formula, space group, case, method, result
ZnGeCSe, "I2₁2₁2₁, No. 24", "Li incorporated on the Zn sublattice, dopant: Li, 25%", DFT-PBEsol, lattice constant a 4.916 Å; lattice constant b 5.187 Å; lattice constant c 10.46 Å; mean distance from the doped site to its 2 nearest neighbours 2.166 Å; change in volume per atom 0.243 %
MoSi₃C₄, "P3m1, No. 156", "B incorporated on the C sublattice (site 4 of 4), sublattice concentration 1/16", DFT-PBEsol, lattice constant a 3.109 Å; lattice constant c 10.57 Å; mean distance from the doped site to its 4 nearest neighbours 1.929 Å; change in volume per atom 1.278 %
wurtzite CdS, "P6₃mc, No. 186", "Mn incorporated on the Cd sublattice, sublattice concentration 1/18", DFT-PBE, lattice constant a 4.179 Å; lattice constant c 6.802 Å; mean distance from the doped site to its 4 nearest neighbours 2.425 Å; change in volume per atom -1.055 %
matlockite-type BaFCl, P4/nmm, "Se substituting for Cl, 1 in 8", DFT-r2SCAN, lattice constant a 4.418 Å; lattice constant c 7.274 Å; mean distance from the doped site to its 9 nearest neighbours 3.325 Å; change in volume per atom 1.487 %